At the LAK on r²SCAN geometries level, an O atom (bonded to 2 Ga and 1 Zn; 3.14 Å from the defect) at interstitial H (charge +1; as a hydroxyl; nearest metals Zn at 2.5 Å, Ga at 2.5 Å, Ga at 2.5 Å, Ga at 2.6 Å and Zn at 2.8 Å) in amorphous Ga-Zn oxide (Ga:Zn = 1:1) (remark: such values missed their lab check; a learned potential made the glass; includes a lasting rearrangement of the glass) shows a nuclear quadrupole coupling constant C_Q of ¹⁷O of 4.77 MHz.
At the HSE06 on r²SCAN geometries level, an O atom (bonded to 3 Ga; 3.51 Å from the defect) at interstitial H (charge +1; as a hydroxyl; nearest metals Ga at 2.3 Å, Ga at 2.4 Å, Ga at 2.6 Å, Zn at 2.6 Å and Zn at 3.0 Å) in Ga-Zn-O in the amorphous phase (Ga:Zn at. ratio 2:1) (remark: such values missed their lab check; a learned potential made the glass) shows a nuclear quadrupole coupling constant C_Q of ¹⁷O of 4.62 MHz.
At the r2SCAN level, an O atom (bonded to 2 In and 1 Ga; to 3 In without the defect; 3.83 Å from the defect) at interstitial H (charge +1; as a hydroxyl; nearest metals Ga at 2.6 Å, In at 2.6 Å, In at 2.8 Å, In at 3.0 Å and In at 3.3 Å) in amorphous indium gallium zinc oxide with an atomic ratio of In:Ga:Zn = 4:1:1 (remark: such values missed their lab check; a learned potential made the glass; the structure isn't a minimum in HSE06; includes a lasting rearrangement of the glass) shows a nuclear quadrupole coupling constant C_Q of ¹⁷O of 4.77 MHz and an EFG asymmetry parameter η of 0.77.
At the r2SCAN level, an O atom (bonded to 1 In and 2 Ga; 3.33 Å from the defect) at an O vacancy (charge +2; the missing O was bonded to 2 In and 1 Ga; nearest metals Ga at 2.1 Å, In at 2.2 Å, In at 2.4 Å, Ga at 2.9 Å and Ga at 3.4 Å) in In-Ga-O in the amorphous phase (In:Ga at. ratio 1:2) (remark: such values missed their lab check; a learned potential made the glass) shows a nuclear quadrupole coupling constant C_Q of ¹⁷O of 5.33 MHz and an EFG asymmetry parameter η of 0.76.
At the HSE06 on r²SCAN geometries level, an O atom (bonded to 2 Ga and 1 Zn at 1.84 to 2.00 Å) in amorphous In-Ga-Zn oxide (In:Ga:Zn = 1:4:1) (defect-free, quenched sample 8) (remark: such values missed their lab check; a learned potential made the glass) shows a nuclear quadrupole coupling constant C_Q of ¹⁷O of 5.43 MHz.
According to r2SCAN, an O atom (bonded to 1 In and 2 Ga; 3.55 Å from the defect) at an O vacancy (charge +2; the missing O was bonded to 2 In and 1 Ga; nearest metals Ga at 2.0 Å, In at 2.3 Å, In at 2.5 Å, Ga at 2.7 Å and In at 3.0 Å) in In-Ga-O in the amorphous phase (In:Ga at. ratio 2:1) (remark: such values missed their lab check; a learned potential made the glass) has a nuclear quadrupole coupling constant C_Q of ¹⁷O of 4.34 MHz and an EFG asymmetry parameter η of 0.56.
According to r2SCAN, an O atom (bonded to 2 In, 1 Ga and 1 Zn; 3.25 Å from the defect) at an O vacancy with one H 2.9 Å away (charge -1; as H on metal; the missing O was bonded to 2 In and 2 Ga; the metals nearest to the vacant site are Zn at 0.9 Å, In at 2.2 Å, In at 2.4 Å, Ga at 2.6 Å and Zn at 3.4 Å) in amorphous indium gallium zinc oxide with an atomic ratio of In:Ga:Zn = 2:3:1 (remark: such values missed their lab check; a learned potential made the glass; metals trap two of the electrons, and in HSE06 such forms are almost never as stable as charge +1) has a nuclear quadrupole coupling constant C_Q of ¹⁷O of -3.31 MHz and an EFG asymmetry parameter η of 0.52.
At the LAK on r²SCAN geometries level, an O atom (bonded to 1 In and 2 Ga; 3.09 Å from the defect) at interstitial H (charge +1; as a hydroxyl; nearest metals Ga at 2.5 Å, Ga at 2.6 Å, In at 2.8 Å, Ga at 2.8 Å and Ga at 2.8 Å) in In-Ga-O in the amorphous phase (In:Ga at. ratio 1:5) (remark: such values missed their lab check; a learned potential made the glass; includes a lasting rearrangement of the glass) shows a nuclear quadrupole coupling constant C_Q of ¹⁷O of 5.57 MHz.